DFT results

Cu₃RuO₄ in No. 10
functional: r2SCAN meta-GGA
magnetization M: 0.12 μ_B/atom